At the DFT-r2SCAN level, CaO2 [I4/mmm] shows a density of 3.33 g/cm^3 and a crystal binding energy relative to isolated atoms of 4.67 eV/atom. Measurements on CaO2 (I4/mmm) find a density of 3.23 g/cm³.
According to the study of a defect (r²SCAN+rVV10, against HSE06's band edges), S_{Cl} in TlCu₂ICl₂ [P2₁/m] has a ΔEf of the defect at midgap under optimal growth conditions for its formation of 0.73 eV.
According to DFT-r2SCAN, GaN: GaN with 3 N removed, in charge state +2, structure 43e512 has a ΔE vs. initial structure of -0.25 eV.
According to RPBE, the (10-11) surface of Pd2As3P [R-3] has a RPBE adsorption energy of H of -0.23 eV, a RPBE adsorption energy of S of -0.11 eV and a RPBE adsorption energy difference E_ads(H) − E_ads(S) of -0.12 eV.
According to the learned potential PET-MAD, at its own relaxed structure and not DFT's, CaPt [Pm3̄m] has a MLIP-relaxed volume of 20.71 Å3/atom, a MLIP formation energy (MLIP-relaxed structures) of -0.923 eV/atom and a MLIP energy above competing phases (MLIP-relaxed structures) of 39 meV/atom.
According to DFT-r2SCAN, NiIn₂ [Fm3̄m] has an enthalpy of formation of -0.19 eV/atom.
At the DFT-r2SCAN level, Zr₂N₂Se [P3̄m1] shows a net magnetic moment μ of 0.00 μ_B/atom.
According to VASP (PBE), aluminum homoepitaxy on the (100) surface with −2% lattice strain, a growth temperature of 320 K and a growth rate of 2 ML/s has an activation energy for terrace diffusion of 0.418 eV, an activation energy for step descent of 0.279 eV, a log₁₀ of the surface density of islands in 1/cm² of 12.60, a bare area fraction of the seed at θ = 1 ML of 2.81 % and a fraction of atoms incorporated into the seed layer by exchange of 0.0 %.
At the G0W0@r²SCAN level, ZnInIO₆ [P321] shows a one-shot GW band gap of 3.48 eV.
According to our DFT code (PBEsol), Al2O3: α-Al2O3 with 1 C, 1 Mg and 2 H added, and 2 Al removed, in charge state +2, structure 4b8b46 has a ΔE vs. initial structure of -8.06 eV.
According to r²SCAN+rVV10, the (0001) surface of Ba2Be3O5 [P321] has an E_vac − E_VBM of 3.27 eV.
According to RPBE, Ag3Pd/Pd(111), 180 °C, 10000 Pa (remark: counted from water less hydrogen) has an energy of oxygen in the adsorbed state of 2.13 eV.
At the DFT-r2SCAN level, BaPaIr2 [Fm-3m] shows a mean atomic volume of 22.5 Å3/atom.
According to DD-RSH-CAM, with the vacuum from r²SCAN+rVV10, the (0001) surface of ThZnAsN [R-3m] has an ionisation energy (DD-RSH-CAM) of 4.52 eV and a depth of the DD-RSH-CAM conduction band minimum below the vacuum level of 3.05 eV.
According to VASP (PBEsol with hybrid band edges), germanium (dopant: aluminum, concentration: 10^19.7 atoms/cm³, growth temperature: 800 °C) (remark: an upper limit) has a common logarithm of the compensating charge per cubic centimetre of 12.
At the DFT-HSE06 level, potassium hydrogen difluoride [Pnnm] shows a calculated band gap Eg of 9.06 eV.